First-principles data

When a (100)-cut slab of Na3CrO4 (around 10 Å in thickness, indices relative to the ordered structure's axes, outermost O exchanged for S) is calculated with DFT (r2SCAN), the magnetization M is 0.12 Bohr magnetons per atom.
When a neutral Ge vacancy (site 1 of 2) in ZrTiGe4O12 [C2] (36-atom cell) is calculated with DFT (PBEsol), the total magnetic moment per cell is 2 μB and the largest atomic spin magnetic moment is 0.542 μB.
We ran DFT (PBEsol) on V2MoFe [P4/mmm] and found that its density of states within about 0.4 eV of the Fermi energy is 0.868 states/eV per atom.
When SbAt3 [R-3] is calculated with optB88-vdW, the harmonic average of the effective mass of holes over crystal directions is 0.812 m_e, the Voigt–Reuss–Hill shear modulus is 6.36 GPa, the Hill-averaged Young's modulus is 16.22 GPa, the C11 is 23.97 GPa and the C12 is 7.82 GPa.
We ran optB88-vdW on the point defect Ge_Sb in Hf2CSb [R-3m] (site fraction 1/7) (remark: doubtful: it includes the strain energy of another functional's geometry) and found that its substitution energy E_sub is -0.32 eV.
When In8P2SnAs5 [P2] (far configuration) is calculated with DFT (r2SCAN) (remark: doubtful: the reference from which the result counts may be unsound), the binding energy Eb of the defect pair (negative for attraction) is 0.075 eV.
When ZnAlNO [Pca21] is calculated with DFT (r2SCAN), the me* is 0.31 m_e.
We ran BLYP on the point defect Rh_Ag in delafossite silver indium oxide (site fraction 1/7) (remark: doubtful: it includes the strain energy of another functional's geometry) and found that its substitution energy E_sub is 1.48 eV.
We ran r2SCAN+D3(BJ) on 2H delafossite copper aluminum oxide(10-10) (12.3 Å thick film) and found that its electron affinity is 3.06 eV.
We ran DFT (PBEsol) on the neutral point defect V_Ir (next to 12 Ir) in ZrIr7 [Fm-3m] (cell size N_atoms = 32) and found that its density of states within about 0.4 eV of the Fermi energy is 0.741 states/eV per atom.
When the neutral point defect V_Se (site 8 of 8) in ordered Sn0.125Ge0.875Se [Pm] (32-atom supercell, referenced to the pure elements) is calculated with hybrid DFT (HSE06) (remark: doubtful: it includes the strain energy of another functional's geometry), the defect formation energy is 2.54 eV.
When the (100) surface of MnGe2 [I4/mcm] (11.7 Å film) is calculated with DFT (PBEsol), the density of states within about 0.2 eV of the Fermi energy is 0.860 states/eV per atom, the spin polarization ratio near the Fermi energy is -10.72 % and the largest atomic spin magnetic moment is 1.754 μB.